Computed values

* Na2ThBr6 [P-31m]: rVV10 min. optical phonon freq. at Γ (imag. as negative) 25.00 1/cm
* AlB2-type hafnium diboride [P6/mmm], ε = +2% along [1-100], all other strain components zero: HSE06 min. optical phonon freq. at Γ (imag. as negative) 437.6 1/cm
* CaAsN [P21/m]: r2SCAN min. optical phonon freq. at Γ (imag. as negative) 86.53 1/cm
* NaFeO3 [R-3c], fixed NaRuO3 cell: r2SCAN (remark: doubtful: the cells may differ in a second way, such as a distortion that only some of them made, so their differences needn't come from the stated change) min. optical phonon freq. at Γ (imag. as negative) -323.0 1/cm
* In2Ga2As3Sb [P3m1], under 2 GPa: PBEsol min. optical phonon freq. at Γ (imag. as negative) 23.84 1/cm
* Co2GaGe [Fm-3m], (001) plane strained biaxially by +4.5%: HSE06 min. optical phonon freq. at Γ (imag. as negative) 157.0 1/cm
* Ag2ZnSiSe2S2 [C2]: r2SCAN min. optical phonon freq. at Γ (imag. as negative) 11.93 1/cm, average electronic part of the relative permittivity 6.438, orientationally averaged refractive index in the long-wavelength limit 2.537
* Hf2Au3Li [P4mm]: PBEsol min. optical phonon freq. at Γ (imag. as negative) 53.97 1/cm